First-principles data

According to DFT-PBEsol, a neutral Mg-on-Th antisite defect in C15 Mg₂Th (simulation box of 24 atoms) has an electronic density of states near the Fermi level (within about 0.4 eV) of 0.939 states/eV per atom.
According to DFT-HSE06, a (0001)-oriented surface of Fe₅Al₂ [R3̄m] (d_slab = 11.6 Å) (remark: doubtful) has an electron work function of 3.8 eV.
At the MGGAC level, an ultrathin sheet of Al₂S₂Se [C2/m] (4 ML) shows a computed smallest direct gap of 3.445 eV.
At the AM05 level, In-site Al in Y₆PtIn₂ [P6̄2m] (1 out of 6) shows an electronic density of states near the Fermi level (within about 0.4 eV) of 1.378 states/eV per atom.
According to DFT-r2SCAN, the (100) surface of BaRh2GaAs [I4mm] (4.2 Å film) has an electronic density of states near the Fermi level (within about 0.2 eV) of 0.580 states/eV per atom.
According to DFT-r2SCAN, Ga2Si2O7 [C2/m] has a Debye temperature Θ_D from the average sound velocity of 465.3 K.
According to DFT-PBEsol, Ca₅VO₆ [C2/m] (remark: not the ground state) has a largest local spin magnetic moment μ_spin of 2.244 μB.
At the MS0 level, Sn₆Te₂Se₃ [C2] shows an electronic density of states near the Fermi level (within about 0.4 eV) of 0.378 states/eV per atom.